{"compound": "InSe(0001) [P-6m2] on a rhombohedral CdCl2(0001) substrate, lattice match 2", "method": "r²SCAN+rVV10", "W_sep [J/m2]": 0.186, "closest atomic contact across the interface [angstrom]": 3.51, "interface dipole [eV]": 0.0647}
{"compound": "I41md NbAs(103) on C2/m Al2O3(100)", "method": "r²SCAN+rVV10", "remark": "this method failed a lab check: work of separation", "W_sep [J/m2]": 0.358}
{"compound": "monoclinic ScAl3N4(010) [wurtzite (11-20)] on a ferroelectric orthorhombic ZrO2(210) substrate", "method": "r²SCAN+rVV10", "W_sep [J/m2]": 1.92, "closest atomic contact across the interface [angstrom]": 1.80, "interface dipole [eV]": -0.0198}
{"compound": "orthorhombic GeS(100)/orthorhombic PbZrO3(011) heterojunction", "method": "r²SCAN+rVV10 with HSE06 band edges", "valence band offset ΔE_v (positive if lower in PbZrO3) [eV]": 1.31, "conduction band offset ΔE_c (positive if lower in PbZrO3) [eV]": -0.536}